Al(110) slab, initially bare, with I surface coverage of 13.3 atoms per square nanometre, reaction HI(g) → I(surface) + 1/2 H2(g), cell area 0.90 nm²; RPBE//r²SCAN+rVV10 (remark: r2SCAN+rVV10 missed its lab check; a rebuilt layer, which a real surface needn't reach); mean reaction energy (from zero up to this coverage) -0.64 eV
wurtzite Al0.75Sc0.25N with compensating vacancies on 4.17% of the cation sites and compensating vacancies on 4.17% of the N sites, stress-free, one quasi-random Al34Sc12N46 cell; DFT-LDA; static permittivity perpendicular to c (at fixed strain) 9.59; static permittivity along c (at fixed strain) 15.45
adsorbed Cl atom on the bare (101̄0) surface of AlN, at an adsorbate coverage of 1.08 per square nanometre; r²SCAN+rVV10; deformation energy of the surface 0.87 eV; interaction energy of the deformed adsorbate and surface -4.14 eV; nonlocal dispersion term of the adsorption energy -0.11 eV; zero-point energy change on adsorption 0.03 eV; highest harmonic wavenumber of the adsorbate 534 cm-1
monoclinic (P21/c) ZrO2 with Y on 6.25% of the cation sites and compensating vacancies on 1.56% of the O sites, stress-free, one quasi-random Zr30Y2O63 cell; r²SCAN+rVV10; mean static permittivity (at fixed strain) 19.3; mean optical permittivity 4.78; lowest principal static permittivity (at fixed strain) 16.3; middle principal static permittivity (at fixed strain) 20.0; highest principal static permittivity (at fixed strain) 21.6
pristine (111) facet of Cu, ordered monolayer of the phosphonic acid C11H23O3P (R-PO(OH)2 → RPO3H* + ½ H2, R = undec-10-enyl), coverage 5.21 molecules nm⁻², 2 per surface cell; optB88-vdW on rev-vdW-DF2 geometries (remark: this kind of calculation missed its lab check; such changes were mostly too negative; noisy by about 0.05 eV); change in work function on coating -0.66 eV
amorphous SrTiO₃ network, reaction Ti-O + H2O → Ti-OH + H-O of one molecule with one Ti-O bond, one representative bond, r = 1.87 Å, attacked atom Ti (neighbors O ×4), leaving atom O (neighbors Ti ×2, Sr ×2, angles to the bond 89°/91°/136°); transition-state theory on r²SCAN+rVV10 (remark: not checked against measurements; a learned potential made the glass; other bonds change too; includes the molecule's move from another atom, where it may react more easily; rough, as the saddle's unstable mode wasn't resolved; leaves out any barrier to the bond's final parting; a higher saddle may lie on the way; no tunnelling or back reaction); log10 of the prefactor in s⁻¹ (including the zero-point term, 25 °C) 13.9; log10 of the prefactor in s⁻¹ (including the zero-point term, 400 °C) 13.3; log10 of the prefactor in s⁻¹ (including the zero-point term, 900 °C) 13.2
surface-chlorinated monoclinic HfO₂(1̄11) (Cl coverage: 9.2 atoms/nm²), reaction Hf(acac)2* + 2 Cl* → Hf vacancy + HfCl2(acac)2(g) at a top Hf atom (originally bonded to 4 O and 3 Cl), cell area 1.31 nm²; ωB97M-V//r²SCAN+rVV10 (remark: not checked against measurements; includes the strain of a crowded layer; may include a rearrangement of the surface); desorption energy of the etch product 2.32 eV
C (carbon) (Fd3̄m), hafnium replacing carbon at the intrinsic stacking fault on the (111) plane, q = 0; HSE06 on r²SCAN geometries (VASP) (remark: not checked against measurements); segregation energy (on the site nearest the fault plane, negative if bound) -1.023 eV
bare Si(100), with buckled dimers (p(2×2)), reaction N2H4 → NHNH2* + H* (dissociative adsorption), simulation cell of area 1.18 nm²; r²SCAN+rVV10; change in the cell's outward dipole (at the transition state, from the surface before the step) 0.18 e Å; Hirshfeld charge of the reacting N atom (at the transition state) -0.11 e; Hirshfeld charge of the reacting H atom (at the transition state) 0.00 e; change in the cell's outward dipole (with the products adsorbed, from the surface before the step) 0.05 e Å
a-InGaZnO₄ (cooling rate 3 K/ps), Zn atom (neighbours O at 1.98, 1.99, 2.02 and 2.09 Å; H at 1.77 Å; nearest metal In at 2.97 Å; 1.77 Å from the defect) at interstitial H (charge 0; as H on metal; nearest metals Zn at 1.8 Å, Ga at 2.1 Å, Ga at 2.4 Å, Ga at 2.6 Å and Ga at 3.3 Å); r2SCAN meta-GGA (remark: a learned potential made the glass; the structure isn't a minimum in HSE06; this form is never the stable one in HSE06); net s spin on the atom (in its PAW sphere) -0.009 electrons; net p spin on the atom (in its PAW sphere) 0.000 electrons; net d spin on the atom (in its PAW sphere) 0.061 electrons
(Be, Ta) co-doped anatase TiO₂ (1 Be_Ti + 2 Ta_Ti in 16 f.u.), most stable of the configurations tested, unstressed, P1 space group; r²SCAN+rVV10 (remark: not checked against measurements); mean bond length of Ta 1.960 Å; effective coordination number of Ta 5.7; mean bond length of Ti 1.946 Å; effective coordination number of Ti 5.9; mean bond length of Be 1.560 Å; effective coordination number of Be 3
additional copper atom in the amorphous Ta₃N₅ matrix, q = +2, E_F = E_g/2 above the VBM, average of the lowest-energy sites of all cells; DD-PBE0 on r²SCAN geometries (remark: not checked against measurements; a learned potential made the glass); solution energy (against a free Cu atom) -3.37 eV
wurtzite ZnO with 66.7% Mg on the cation sublattice, (0001) film, -2% biaxial strain, one Mg₃₂Zn₁₆O₄₈ SQS, single-domain; DFT (PBEsol) (remark: the same calculation in r2SCAN+rVV10 missed its lab check); piezoelectric constant d33,f of a clamped film (along its normal) 6.11 pm/V
SiCl4 adsorbed on bare α-quartz SiO2(0001), closed by siloxane bridges, coverage 0.70 per nm², intact; CCSD(T)-corrected RPA+rSE//r²SCAN+rVV10 (remark: not checked against measurements); adsorption energy (negative if bound) -0.30 eV
[WO₂(C₂H₄NO₂)(OH)(H₂O)] in water, distorted octahedral, singlet, ligand bound by 1 O on N and 1 carbonyl O, protonated at amide N; ligand, in any protonation state: acetohydroxamate; B3LYP-D4/C-PCM with no outer waters; bond length from W to the ligand's O on N 2.044 Å; bond length from W to the ligand's carbonyl O 2.192 Å; shortest bond length from W to oxo 1.734 Å; longest bond length from W to oxo 1.741 Å; bond length from W to hydroxide 1.918 Å; bond length from W to water 2.392 Å
rutile (titanium(IV) oxide), Y_Ti, atoms exchanged with reservoirs of the pure elements; r²SCAN with HSE06 band edges (remark: not checked against measurements); formation energy with Fermi level in mid gap 0.76 eV; most stable charge with Fermi level in mid gap -1 e